According to HSE06 hybrid DFT, CuGeSiP3 (Cm) (Cm order with 57% unlike pairs) has an average DOS within approximately ±0.4 eV of the Fermi level of 0.070 states/eV per atom.
At the DFT (PBEsol) level, orthorhombic Cu2ZnSiS2Se2 (Fmm2) (4 GPa) shows a hole effective mass mh* harmonically averaged over directions of 0.361 m₀.
At the HSE06+D3 level, monoclinic C4H4O2 (P2_1) shows a smallest first-neighbour distance of carbon of 1.091 Å and a first-shell C bond distance (max.) of 1.429 Å.
According to SG4, AlB2-type niobium diboride (P6/mmm) ((10-10)-plane biaxial strain: +3.6%) has a volume of 10 Å³ per atom.
At the r2SCAN meta-GGA level, orthorhombic MnPt2 (Pnma) shows an average DOS within approximately ±0.4 eV of the Fermi level of 0.497 states/eV per atom and a maximum atom-resolved spin moment of 4.061 μ_B.
At the r2SCAN meta-GGA level, rhombohedral CaZnCdSO6 (R3) (remark: doubtful) shows a hole effective mass mh* harmonically averaged over directions of 6.826 m₀.
At the r2SCAN meta-GGA level, Ag3AlGa2S6 (P31m) (P31m order with 33% unlike pairs) shows a strong-absorption edge at α = 10 × 10⁴ cm⁻¹ of 2.489 eV, a reflectivity at 589 nm of 28.96 %, a real part of the complex refractive index at 589 nm of 3.316, an imaginary part of the refractive index at 589 nm of 0.206, a real part of the complex refractive index at 193 nm of 2.399 and an imaginary part of the refractive index at 193 nm of 1.896.
According to HSE06 hybrid DFT, monoclinic CoGeF4 (C2/c) has an electron band mass of 1.18 m₀.